Computed values

calcium copper nickel germanide Ca₂CuNiGe₂ in P4̄m2 by PET-OMat-S (machine-learned potential) => formation energy -0.49 eV atom⁻¹
Ac₄N₂TeSeI₂ in Cm by r2SCAN => formation energy -1.88 eV atom⁻¹
lanthanum hafnium arsenide LaHfAs₂ in R3̄m by MACE-MPA-0 (machine-learned potential) => formation energy -1.28 eV atom⁻¹
gold indium selenide AuInSe₂ in R3̄m by PBEsol => formation energy -0.24 eV atom⁻¹
Fe₂Ba₂OSe₂F₂ in I4/mmm by optB88-vdW => formation energy -2.16 eV atom⁻¹
ZnAlGaSe3Te in P1 by WC (remark: doubtful: it includes the strain energy of another functional's geometry) => formation energy -0.60 eV atom⁻¹
titanium zirconium molybdenum nitride Ti₂ZrMoN₄ in P6̄m2 by r2SCAN => formation energy -1.31 eV atom⁻¹
Ga₃Tl₃SeS₂Te₃ in P1 by r²SCAN+D3(BJ) => formation energy -0.37 eV atom⁻¹
In3GaN2Sb2 in C2/m by HSE06 => formation energy 0.49 eV atom⁻¹
Pb₄SnSeTe₄ in C2/m by optB88-vdW (remark: doubtful: it includes the strain energy of another functional's geometry) => formation energy -0.44 eV atom⁻¹
Mn2OsSn in F-43m by PET-OMat-S (machine-learned potential) => formation energy 0.16 eV atom⁻¹
intermetallic NiPdAu₂Sn₈ in I4/mmm by PBEsol => formation energy -0.23 eV atom⁻¹